rhombohedral ZnCN2 (zinc cyanamide) (R-3m) | r2SCAN | electron effective mass 0.67 mₑ
monoclinic Ca4SO3Cl4 (C2) | rev-vdW-DF2 | electron effective mass 1.10 mₑ
Ga2Al3PAs4 (Imm2) | LAK | electron effective mass 0.23 mₑ
tetragonal CaZrNbVO8 (I-4m2) | PBEsol | electron effective mass 0.87 mₑ
triclinic MgGa2S2Te2 (P1) | GLLB-SC | electron effective mass 0.26 mₑ
cubic Rb6TeSF2 (Fm-3m) | r2SCAN | electron effective mass 0.29 mₑ
rhombohedral ZnCd3STe3 (R3m) | r2SCAN | electron effective mass 0.11 mₑ
tetragonal AgZn2BO4 (I-42m) | HLE17 | electron effective mass 0.35 mₑ
monoclinic ZrTeS4 (P2/m) | rVV10 (remark: doubtful) | electron effective mass 0.26 mₑ
orthorhombic Fr3KCl4 (Cmmm) | PBEsol | electron effective mass 0.37 mₑ
KInSe (Cmcm) | TASK (remark: doubtful) | electron effective mass 0.12 mₑ
monoclinic Ba2Au4SiGeS4Se4 (P2) | PBEsol | electron effective mass 0.33 mₑ
orthorhombic BaAlGaSe4 (Ama2) | LDA | electron effective mass 0.44 mₑ
CdI2-type calcium iodide (P-3m1), 2D form, 2-layer-thick film | LDA | electron effective mass 0.57 mₑ
tetragonal Cs2MoOF5 (I4mm) | r²SCAN+D3(BJ) | electron effective mass 5.60 mₑ
triclinic Pb6Te3SeBr4 (P1) | PBEsol | electron effective mass 0.26 mₑ